Simulation summary

With r²SCAN+rVV10, we obtain for C22H30FeO4 (P-1) an elastic stiffness constant C44 of 7.6 GPa, an elastic stiffness constant C55 of 5.3 GPa, an elastic stiffness constant C66 of 8.2 GPa, an elastic stiffness constant C14 of -1.5 GPa, an elastic stiffness constant C15 of -0.3 GPa and an elastic stiffness constant C16 of 0.5 GPa.
Calculations on Cu3ZnF8 (P1) with DFT-r2SCAN yield an elastic stiffness constant C45 of -3.6 GPa, an elastic stiffness constant C46 of -2.9 GPa and an elastic stiffness constant C56 of 1.4 GPa.
Calculations on Ca2FeRh2 (Immm) with DFT-r2SCAN yield an elastic stiffness constant C11 of 132 GPa, an elastic stiffness constant C12 of 93.3 GPa, an elastic stiffness constant C13 of 44.6 GPa, an elastic stiffness constant C22 of 149 GPa, an elastic stiffness constant C23 of 47.8 GPa and an elastic stiffness constant C33 of 125 GPa.
Calculations on LaAg2Zn (C2/c) with DFT-r2SCAN (remark: elastically unstable) yield an elastic stiffness constant C46 of 32.4 GPa.
With DFT-r2SCAN, we obtain for BaSc2(SeO3)4 (P-1) an elastic stiffness constant C24 of 13.7 GPa, an elastic stiffness constant C25 of -2.9 GPa, an elastic stiffness constant C26 of -1.9 GPa, an elastic stiffness constant C34 of 12.2 GPa, an elastic stiffness constant C35 of 8.6 GPa and an elastic stiffness constant C36 of 8.4 GPa.
Calculations on CoMoO3(SeO3)·H2O (P-1) with r²SCAN+U yield an elastic stiffness constant C44 of 33.0 GPa, an elastic stiffness constant C55 of 37.2 GPa, an elastic stiffness constant C66 of 41.7 GPa, an elastic stiffness constant C14 of -5.7 GPa, an elastic stiffness constant C15 of -11.8 GPa and an elastic stiffness constant C16 of -18.3 GPa.
Calculations on NiPtGe (P4/nmm) with DFT-r2SCAN yield an elastic stiffness constant C11 of 258 GPa, an elastic stiffness constant C12 of 169 GPa, an elastic stiffness constant C13 of 162 GPa, an elastic stiffness constant C33 of 345 GPa, an elastic stiffness constant C44 of 26.9 GPa and an elastic stiffness constant C66 of 67.2 GPa.
Calculations on Sr5Sn2 (C2/c) with DFT-r2SCAN yield an elastic stiffness constant C44 of 17.1 GPa, an elastic stiffness constant C55 of 16.9 GPa, an elastic stiffness constant C66 of 15.1 GPa, an elastic stiffness constant C15 of 2.9 GPa, an elastic stiffness constant C25 of -1.2 GPa and an elastic stiffness constant C35 of 7.3 GPa.
Calculations on Cr6GaAs (R-3) with DFT-r2SCAN yield an elastic stiffness constant C15 of -3.8 GPa.
With DFT-r2SCAN, we obtain for Ta2Sn (I4/mmm) an elastic stiffness constant C11 of 262 GPa, an elastic stiffness constant C12 of 144 GPa, an elastic stiffness constant C13 of 116 GPa, an elastic stiffness constant C33 of 326 GPa, an elastic stiffness constant C44 of 99.2 GPa and an elastic stiffness constant C66 of 115 GPa.
With r²SCAN+rVV10, we obtain for La4GePS2 (P2/m) an elastic stiffness constant C44 of 60.7 GPa, an elastic stiffness constant C55 of 59.3 GPa, an elastic stiffness constant C66 of 45.6 GPa, an elastic stiffness constant C15 of -22.4 GPa, an elastic stiffness constant C25 of 19.9 GPa and an elastic stiffness constant C35 of -0.3 GPa.
With DFT-r2SCAN, we obtain for SrCa2IrO6 (P21/c) an elastic stiffness constant C46 of -1.2 GPa.